ScHf₃Te₈ (space group C2/m, No. 12) by r²SCAN+D3(BJ) → DOS within ~0.4 eV of E_F 0.254 states/eV per atom
Hf₅Ge₃ (space group P6₃/mcm, No. 193), Ti incorporated on the Hf sublattice (8-fold site), 10% Ti substitution by MS0 → DOS within ~0.4 eV of E_F 0.484 states/eV per atom
ordered Hf₀.₅Ti₀.₅NbO₄ (space group Pm, No. 6), Se incorporated on the O sublattice (site 4 of 8), 1 out of 16 by LDA → DOS within ~0.4 eV of E_F 0.178 states/eV per atom
Ti₄CrC₂N₃ (space group R3m, No. 160) by r²SCAN+rVV10 → DOS within ~0.4 eV of E_F 0.269 states/eV per atom, spin polarization near E_F -16.74 %, largest atomic spin magnetic moment 2.411 μ_B
ZrMo₆P₄ (space group P-6m2, No. 187) by PBEsol → DOS within ~0.4 eV of E_F 0.696 states/eV per atom
RhPd4 (space group C2/m) by r2SCAN (remark: doubtful: a missing or small moment may come from starting with too little spin, or none) → DOS within ~0.4 eV of E_F 1.627 states/eV per atom
Nb₁₀Ga₃Sn₃ (space group P1, No. 1), neutral Nb vacancy defect (next to 1 Ga, 2 Nb and 3 Sn), 32-atom host supercell by HSE06 → DOS within ~0.4 eV of E_F 0.453 states/eV per atom
CaLaCo₄ (space group F-43m, No. 216), neutral Ca-on-La antisite defect, 24-atom host supercell by PBEsol → DOS within ~0.4 eV of E_F 1.329 states/eV per atom, spin polarization near E_F -53.40 %, total spin magnetic moment of the cell 14.16 μ_B, largest atomic spin magnetic moment 1.078 μ_B
Pt₅Au (space group P4/mmm, No. 123), Ni incorporated on the Pt sublattice (site 3 of 3), 1 out of 20 by HSE06 → DOS within ~0.4 eV of E_F 0.576 states/eV per atom, spin polarization near E_F -41.01 %, total spin magnetic moment of the cell 11.34 μ_B, largest atomic spin magnetic moment 1.460 μ_B
Nb3In (space group Pm-3n), Au substituting for Nb, 1 in 24 by PBEsol → DOS within ~0.4 eV of E_F 1.091 states/eV per atom
HfCoAl₂ (space group P4/mmm, No. 123), neutral B in an interstitial position, 32-atom host supercell by r2SCAN → DOS within ~0.4 eV of E_F 0.474 states/eV per atom, largest atomic spin magnetic moment 0.818 μ_B
TaNi6In (space group P4/mmm), neutral In-on-Ta antisite, 32-atom cell by r2SCAN → DOS within ~0.4 eV of E_F 0.726 states/eV per atom
Hf₄Zr₂C₃N₃ (space group Pmm2, No. 25), neutral Hf vacancy defect (site 1 of 4), 24-atom host supercell by PBEsol → DOS within ~0.4 eV of E_F 0.194 states/eV per atom
Y4GeBiSe2 (space group P2/m) by HSE06 → DOS within ~0.4 eV of E_F 0.241 states/eV per atom
Ba2CaAu (space group R3m), Rb substituting for Ba (12-fold site), 25% Rb by HSE06 → DOS within ~0.4 eV of E_F 0.810 states/eV per atom
MgNi₄As₂ (space group P4₂/mnm, No. 136) by r2SCAN → DOS within ~0.4 eV of E_F 0.591 states/eV per atom
Sb₃Se₄, neutral Se vacancy defect (6-fold site) in a sheet, 28-atom host supercell by LDA (remark: doubtful: the average over energy may be far from the value at the Fermi level itself, and can even change the other way) → DOS within ~0.4 eV of E_F 0.247 states/eV per atom
TiIr₂In (space group P4/mmm, No. 123), neutral Ti-on-Ir antisite defect, 32-atom host supercell by PBEsol → DOS within ~0.4 eV of E_F 0.553 states/eV per atom
La₈Ge₅Sb (space group I-4, No. 82), neutral La vacancy defect (3-fold site), 28-atom host supercell by r2SCAN (remark: doubtful) → DOS within ~0.4 eV of E_F 0.484 states/eV per atom
Y₄PtGa₃ (space group P1, No. 1), neutral native Pt interstitial, 32-atom host supercell by PBEsol → DOS within ~0.4 eV of E_F 0.784 states/eV per atom
SrAuAs (space group P-6m2, No. 187) by HSE06 → DOS within ~0.4 eV of E_F 0.085 states/eV per atom
AuAg14Bi (space group Amm2), neutral Ag vacancy (site 1 of 7), 32-atom cell by r²SCAN-L → DOS within ~0.4 eV of E_F 0.300 states/eV per atom
rock salt ScSe (space group Fm-3m, No. 225), Re incorporated on the Sc sublattice, 12.5% Re substitution by r²SCAN+SOC → DOS within ~0.4 eV of E_F 0.461 states/eV per atom
Ni₅Cu₆ (space group C2/m, No. 12) by mBEEF → DOS within ~0.4 eV of E_F 1.057 states/eV per atom